Computed values

vdW-DF-cx run on C2 Hf1 Zr1 (P-3m1), neutral Zr self-interstitial, 36-atom cell, from the pure elements (remark: doubtful: it includes the strain energy of another functional's geometry) finished: energy of formation = 8.71 eV
r2SCAN+D3(BJ) run on Ga2 Ge1 O6 Zn1 (P-3m1), neutral O vacancy defect (next to 3 Ga), 40-atom cell, from the pure elements finished: energy of formation = 4.55 eV
MACE-MPA-0 (machine-learned potential) run on Al2 Ba1 O8 Ti2 (P-3), neutral Ti vacancy defect, 26-atom cell, from the pure elements finished: energy of formation = 15.35 eV
HSE06 run on Al8 As3 P2 Sb3 (Cm), neutral As vacancy defect (site 2 of 3), 32-atom cell, from the pure elements (remark: doubtful: it includes the strain energy of another functional's geometry) finished: energy of formation = 4.29 eV
AM05 run on Cu2 K1 P2 Rb3 (Pm), neutral Rb vacancy defect (site 3 of 3), 32-atom cell, from the pure elements (remark: doubtful: it includes the strain energy of another functional's geometry) finished: energy of formation = 0.89 eV
PET-OMAD-S (machine-learned potential) run on Ir6 Mo1 Rh1 (P-6m2), neutral Ir vacancy defect (site 1 of 2), 24-atom cell, from the pure elements finished: energy of formation = 1.82 eV
mBEEF run on Cd3 S2 Te1 (P3m1), neutral S vacancy defect (site 1 of 2), 24-atom cell, from the pure elements (remark: doubtful: it includes the strain energy of another functional's geometry) finished: energy of formation = 2.81 eV
PBEsol run on NbWTi2O8 (Cmm2), neutral O vacancy (site 1 of 4), 24-atom cell, from the pure elements finished: energy of formation = 5.87 eV